Simulation summary

We ran r²SCAN on a Zr-on-Sr substitution in Ba$_4$SrCa$_3$ (P4/mmm, no. 123) (1 of 4 replaced) and found that its ΔE$_{sub}$ is 2.24 eV.

When the (100) face of Zr$_3$Al$_2$ (P4$_2$/mnm, no. 136) (3.8 Å thick) is calculated with DFT-LDA, the WF is 4.15 eV.

When Ti substituting for Sc in ScInGaN3 (Cc) (1 in 6) is calculated with r²SCAN+D3(BJ), the ΔE$_{sub}$ is 1.45 eV.

We ran r²SCAN on the (100) face of Cs$_2$CuBrCl$_6$ (I4/mmm, no. 139) (3.7 Å thick) and found that its surface energy σ is 0.14 J m⁻².